Computed values

NiPd2Pt (C2/m) by r2SCAN → optical reflectivity R at 450 nm 64 %, optical reflectivity R at 550 nm 69 %, optical reflectivity R at 633 nm 71 %, optical reflectivity R at 650 nm 72 %
Ba2Au (C2/m) by r²SCAN+rVV10 → shortest Ba–Au distance 3.33 Å
Rb2LiBP2 (C2/m) by r²SCAN+rVV10 → shortest B–P distance 1.77 Å, shortest Li–P distance 2.64 Å, shortest Rb–B distance 3.16 Å
C7H7Cl2NO2S (P-1) by r²SCAN+rVV10 → magnitude of the S quadrupole coupling constant 8.66 MHz, maximum sulfur nuclear quadrupole resonance (NQR) frequency 4.43 MHz
Sr2MnNbO6 (I4/mmm) by r²SCAN+U shifted to the HSE06 gap → refractive index for 589 nm light polarised normal to the c axis 2.24, refractive index along the c axis at 589 nm 2.09
C40 VSi2 (P6222) by r2SCAN → mean Bader basin volume V_Bader of V 9.6 Å³, mean Bader basin volume V_Bader of Si 13.9 Å³
LaSCl (P4/nmm) by r²SCAN+rVV10 → average La Bader charge 2.01 e, average S Bader charge -1.22 e, average Cl Bader charge -0.78 e
C16H17NO6 (P-1) by r²SCAN+rVV10 → average C Bader charge 0.26 e, average H Bader charge 0.07 e, average O Bader charge -0.94 e, average N Bader charge 0.38 e
SrMg6Ni6 (Immm) by r2SCAN → partial DOS of Sr 4d states at E_F per eV and Sr atom 0.64, partial DOS of Ni 3d states at E_F per eV and Ni atom 0.66
Zn3GaAlSe6 (R3) by r2SCAN → shear modulus of elasticity 26.1 GPa, Young's modulus (Y) 66.0 GPa, Poisson ratio 0.26, ρ_calc 4.83 g/cm^3, modulus of hydrostatic compression 45.9 GPa, A^U 0.21
Cu10ZnFe4Sn5S20 (I-42m) by r2SCAN → basal-plane hole effective mass 1.1 m₀
GdCo9Si4 (I4/mcm) by r2SCAN → NN Co–Co separation 2.25 Å, shortest Co–Si distance 2.29 Å, shortest Gd–Co distance 3.11 Å
In2Sn (I4/mmm) by r2SCAN → NN In–In separation 3.23 Å, NN Sn–Sn separation 3.23 Å
Tl3La2CeTe6 (C2/m) by r²SCAN+rVV10 → μ_0M 0.026 T
TaCoRuCu (Pmmm) by r2SCAN → ΔH_f -0.1 eV atom⁻¹
BaMn3Fe3O11 (Cmcm) by r²SCAN+U → effective density of states in the valence band at 300 K 1.7e+20 cm^-3, valence-band separation E_v1 − E_v2 within the VBM spin channel 0.00 eV, absolute energy difference between the majority- and minority-spin VBMs 1.02 eV
LiClF (P-1) by r²SCAN+rVV10 → calculated VBM–CBM gap 3.4 eV
Fr2Bi2O5 (P1) by r2SCAN → calculated VBM–CBM gap 2.3 eV
C14H10Cl4Fe2N8 (P2_1/c) by r²SCAN+rVV10 → B/G ratio 2.18, longitudinal sound velocity 3.96 km/s, transverse sound velocity 2.11 km/s, Debye sound velocity v_D 2.36 km/s, Debye temperature θ_D 315 K, minimum lattice thermal conductivity κ_min 0.91 W/m-K
LaPd2In4 (Pnma) by r2SCAN → 5d-projected electron count per La site in the occupied bands 2.3, normalized first moment of the occupied La 5d projected density of states about E_F -2.33 eV, 4f-projected electron count per La site in the occupied bands 0.2, normalized first moment of the occupied La 4f projected density of states about E_F -1.50 eV, 4d-projected electron count per Pd site in the occupied bands 9.3, normalized first moment of the occupied Pd 4d projected density of states about E_F -3.20 eV
U2Ti3Si4 (P2_1/c) by r2SCAN → mean Bader basin volume V_Bader of U 21.2 Å³, mean Bader basin volume V_Bader of Ti 11.2 Å³, mean Bader basin volume V_Bader of Si 20.8 Å³
ScZr3Co4 (Pmmm) by r2SCAN → shear modulus of elasticity 70.6 GPa, Young's modulus (Y) 179 GPa, Poisson ratio 0.27, ρ_calc 7.05 g/cm^3, modulus of hydrostatic compression 127 GPa, A^U 0.02
Ti2ReOs (Fm-3m) by r2SCAN → reflectance dip wavelength 470 nm, reflectance at the dip 50 %
Ag2ZnAl (Pmm2) by r2SCAN → mean Bader basin volume V_Bader of Ag 19.1 Å³, mean Bader basin volume V_Bader of Zn 14.6 Å³, mean Bader basin volume V_Bader of Al 11.4 Å³
HfFe3B2 (P6/mmm) by r2SCAN → volume dependence of the magnetic moment, ∂ln m/∂ln V 1.38, modulus of hydrostatic compression 237 GPa
RbNpSn2Br8 (P2/m) by r²SCAN+rVV10 shifted to the HSE06 gap → energy at which direct absorption first reaches 1 per micrometre 2.93 eV, calculated absorption onset energy minus bandgap 0.23 eV, energy at which direct absorption first reaches 10 per micrometre 4.41 eV, optical absorption coefficient for vertical transitions at a wavelength of 589 nm 0.00 per μm, ideal solar cell efficiency for a 0.5 μm thick absorber with direct absorption only 5.0 %
Ba2TaAs3 (Cmcm) by r²SCAN+rVV10 → bare conduction-electron plasma energy E_p 2.03 eV, minimum unscreened ħω_p over polarizations 1.09 eV, lowest plasmon energy 11.47 eV, solar-weighted absorptance of an optically thick sample 64 %, VLT (10 nm film) 40 %, width of the energy range where the principal components of Re ε differ in sign 0.47 eV
Na2VBr2Cl2 (Cmmm) by r²SCAN+U+rVV10 shifted to the HSE06 gap → refractive index in the long-wavelength limit 1.72, electronic dielectric constant 2.96, n at 589 nm 1.75, optical birefringence (λ → ∞) 0.035, optical anisotropy Δn (589 nm) 0.041, Abbe no. 40
Ca8Pd2Sn (C2/m) by r2SCAN → elastic stiffness constant C46 0.2 GPa
Fr2H2Se (C2/c) by r²SCAN+rVV10 → ΔH_f -0.8 eV atom⁻¹
BaCaFe4O7 (Cc) by r²SCAN+U → m_e*[001] 9.3 m₀
Y3S4 (C2/m) by r2SCAN → optical reflectivity R at 450 nm 14 %, optical reflectivity R at 550 nm 9 %, optical reflectivity R at 633 nm 8 %, optical reflectivity R at 650 nm 7 %